[DFT-r2SCAN] Al3PAsSb (C2221), (110) surface, 11.0 Å film: surface energy = 1.32 J/m²
[HSE12] (10-10) hexagonal Ir2B3 surface (P63/mmc, hexagonal), 5.4 Å film (remark: doubtful: it includes the strain energy of another functional's geometry): surface energy = 1.61 J/m²
[DFT (LDA)] (11-20) rhombohedral PdPtSi4 surface (R-3m, rhombohedral), 8.2 Å film (remark: doubtful: it includes the strain energy of another functional's geometry): surface energy = 1.20 J/m²
[r²SCAN+SOC] (001) monoclinic Nb5C2 surface (C2/c, monoclinic), 13.6 Å film (remark: doubtful: it includes the strain energy of another functional's geometry): surface energy = 2.48 J/m²
[PBEsol+U] (11-20) rhombohedral CuLi3Cl4 surface (R3m, rhombohedral), 9.5 Å film (remark: doubtful: it includes the strain energy of another functional's geometry): surface energy = 0.21 J/m²
[DFT-HSE06] (110) tetragonal Mo5Ta4 surface (I4/mmm, tetragonal), 20.3 Å film (remark: doubtful: it includes the strain energy of another functional's geometry): surface energy = 2.91 J/m²
[DFT (LDA)] (100) orthorhombic CoHf3Ge2 surface (Pnma, orthorhombic), 15.8 Å film (remark: doubtful: it includes the strain energy of another functional's geometry): surface energy = 1.98 J/m²
[LDA+SOC] (100) tetragonal FeHf4 surface (I4/m, tetragonal), 7.7 Å film (remark: doubtful: it includes the strain energy of another functional's geometry): surface energy = 2.11 J/m²
[DFT-PBEsol] (0001) rhombohedral Al2Zn2Pd3 surface (R-3m, rhombohedral), 13.6 Å film: surface energy = 1.29 J/m²
[DFT-r2SCAN] (110) tetragonal ZnPd4Pt4 surface (I4/mmm, tetragonal), 5.8 Å film: surface energy = 1.78 J/m²
[r²SCAN+D3(BJ)-ATM] (110) tetragonal ScY2Mg surface (P4mm, tetragonal), 14.9 Å film: surface energy = 1.15 J/m²
[DFT-r2SCAN] TiWNi2Si2 (P21/m), (010) surface, 9.0 Å film: surface energy = 2.73 J/m²
[r²SCAN+SOC] (11-20) rhombohedral Au2GeSb surface (R-3m, rhombohedral), 5.9 Å film (remark: doubtful: it includes the strain energy of another functional's geometry): surface energy = 0.63 J/m²
[optB86b-vdW] SnTe5 (P2/m), (100) surface, 11.0 Å film (remark: doubtful: it includes the strain energy of another functional's geometry): surface energy = 0.44 J/m²
[DFT-PBEsol] (001) tetragonal MoTi2 surface (I4/mmm, tetragonal), 14.1 Å film: surface energy = 1.62 J/m²
[TM] tetragonal Rb2CrCl4 (rubidium tetrachlorochromate(II)) (I4/mmm, tetragonal), (001) slab, 7.9 Å film (remark: doubtful: it includes the strain energy of another functional's geometry): surface energy = 0.12 J/m²
[DFT-HSE06] (100) tetragonal HgAg2GeSe4 surface (I-42m, tetragonal), 8.8 Å film (remark: doubtful: it includes the strain energy of another functional's geometry): surface energy = 0.42 J/m²
[DFT-r2SCAN] (010) monoclinic ZnCd3S3Te surface (Cm, monoclinic), 6.2 Å film: surface energy = 0.32 J/m²
[OFR2] (11-20) trigonal NiCo2Ti2Si4 surface (P-3m1, trigonal), 7.6 Å film (remark: doubtful: it includes the strain energy of another functional's geometry): surface energy = 1.94 J/m²
[DFT (LDA)] (110) tetragonal MoAlZrN3 surface (I4mm, tetragonal), 8.6 Å film (remark: doubtful: it includes the strain energy of another functional's geometry): surface energy = 1.45 J/m²
[DFT-HSE06] BaSn2Te3 (P-1), (010) surface, 7.0 Å film (remark: doubtful: it includes the strain energy of another functional's geometry): surface energy = 0.38 J/m²
[SevenNet-l3i5 (machine-learned potential)] Ta2Co2AlSb (I-42d), (110) surface, 10.2 Å film: surface energy = 1.68 J/m²
[DFT-r2SCAN] (010) monoclinic NiFe5 surface (C2/m, monoclinic), 14.6 Å film (remark: not the ground state; doubtful: it includes the strain energy of another functional's geometry): surface energy = 1.20 J/m²
[MACE-MPA-0 (machine-learned potential)] (100) orthorhombic CuLa3 surface (Pnma, orthorhombic), 3.5 Å film: surface energy = 0.81 J/m²